Calculated properties

Crystal; Space group; System; Method; Remark; Result
PdNiGe2; P4mm; -; revTPSS; -; "electronic DOS in a window of about ±0.2 eV centered on the Fermi energy 0.310 states/eV per atom; ⟨v_F⟩ 6.203 10⁵ m/s"
CoIr2MgC; P4/mmm; -; PBEsol; -; "electronic DOS in a window of about ±0.2 eV centered on the Fermi energy 0.618 states/eV per atom; spin polarization ratio near the Fermi energy 3.10 %; G_H 123.3 GPa; E_VRH 315.6 GPa; c11 519.4 GPa; c12 156.2 GPa"
dhcp Al; P63/mmc; +2.25% biaxial strain in the (0001) plane, other dimensions held; MS2; -; "electronic DOS in a window of about ±0.2 eV centered on the Fermi energy 0.403 states/eV per atom; ⟨v_F⟩ 13.08 10⁵ m/s; E_strain 9.765 meV per atom; half-trace of the in-plane stress tensor (compression negative) 3.793 GPa"
Fe2AsTe; P6_3/mmc; -; rev-vdW-DF2; -; "electronic DOS in a window of about ±0.2 eV centered on the Fermi energy 1.078 states/eV per atom; spin polarization ratio near the Fermi energy -12.80 %; maximum local spin moment 0.895 Bohr magnetons"
Mn3N; P-6m2; -; PBEsol+SOC; -; electronic DOS in a window of about ±0.2 eV centered on the Fermi energy 0.675 states/eV per atom
Ni2Ru3Mo5; Cm; -; LDA; -; electronic DOS in a window of about ±0.2 eV centered on the Fermi energy 0.962 states/eV per atom
Ga2Au2Ce; I4/mmm; -; r2SCAN; -; "electronic DOS in a window of about ±0.2 eV centered on the Fermi energy 1.775 states/eV per atom; spin polarization ratio near the Fermi energy 68.97 %; maximum local spin moment 0.775 Bohr magnetons"
ZrV3N4; Cmmm; -; revTPSS; doubtful; "electronic DOS in a window of about ±0.2 eV centered on the Fermi energy 0.618 states/eV per atom; spin polarization ratio near the Fermi energy 32.51 %; maximum local spin moment 0.964 Bohr magnetons"
Sb2GaP3; Immm; -; r2SCAN; -; electronic DOS in a window of about ±0.2 eV centered on the Fermi energy 0.388 states/eV per atom
Cu5Mn; Amm2; -; r2SCAN; not the ground state; "electronic DOS in a window of about ±0.2 eV centered on the Fermi energy 0.380 states/eV per atom; spin polarization ratio near the Fermi energy -19.33 %; maximum local spin moment 3.959 Bohr magnetons"
LiGaSTe; P3m1; -; SG4; -; electronic DOS in a window of about ±0.2 eV centered on the Fermi energy 0.304 states/eV per atom
InPdF6; P-1; -; r2SCAN; doubtful: the average over energy may be far from the value at the Fermi level itself, and can even change the other way; electronic DOS in a window of about ±0.2 eV centered on the Fermi energy 0.589 states/eV per atom
Li2IrMg; I4/mmm; -; r2SCAN; doubtful; "electronic DOS in a window of about ±0.2 eV centered on the Fermi energy 0.459 states/eV per atom; ⟨v_F⟩ 4.678 10⁵ m/s"
As2Te5; C2/m; +2% equibiaxial strain in (100), other strain components zero; rev-vdW-DF2; -; "electronic DOS in a window of about ±0.2 eV centered on the Fermi energy 0.190 states/eV per atom; E_strain 7.300 meV per atom; half-trace of the in-plane stress tensor (compression negative) 1.789 GPa"
rock-salt InAs; Fm-3m; at 3 GPa; HSE06; -; "electronic DOS in a window of about ±0.2 eV centered on the Fermi energy 0.438 states/eV per atom; ⟨v_F⟩ 9.807 10⁵ m/s"
YIn2Ga2P5; Immm; -; PBEsol; -; electronic DOS in a window of about ±0.2 eV centered on the Fermi energy 0.479 states/eV per atom
Zn2Rh3Ba; P6/mmm; -; OFR2; doubtful: the average over energy may be far from the value at the Fermi level itself, and can even change the other way; electronic DOS in a window of about ±0.2 eV centered on the Fermi energy 1.096 states/eV per atom
Al4CuIrBa2; Amm2; (100) plane strained biaxially by +1.2%; PBEsol; -; "electronic DOS in a window of about ±0.2 eV centered on the Fermi energy 0.586 states/eV per atom; E_strain 1.961 meV per atom; half-trace of the in-plane stress tensor (compression negative) 1.179 GPa"
Pb2PdLa; Cmcm; cell parameters taken from LaPdSn2; r2SCAN; -; electronic DOS in a window of about ±0.2 eV centered on the Fermi energy 0.421 states/eV per atom
Co2Ta; Fd-3m; at 6 GPa; r2SCAN; -; "electronic DOS in a window of about ±0.2 eV centered on the Fermi energy 0.771 states/eV per atom; spin polarization ratio near the Fermi energy 24.55 %; maximum local spin moment 1.470 Bohr magnetons"
ZnInPO; Pmc21; -; WC; -; electronic DOS in a window of about ±0.2 eV centered on the Fermi energy 0.082 states/eV per atom
Au5Mo; P-62m; -; HISS; -; "electronic DOS in a window of about ±0.2 eV centered on the Fermi energy 0.362 states/eV per atom; spin polarization ratio near the Fermi energy 7.45 %; maximum local spin moment 1.558 Bohr magnetons"
V4TiC5; R-3m; at 3 GPa; r2SCAN; -; electronic DOS in a window of about ±0.2 eV centered on the Fermi energy 0.393 states/eV per atom
In2CuGeO5; P3m1; -; HSE06; -; electronic DOS in a window of about ±0.2 eV centered on the Fermi energy 0.236 states/eV per atom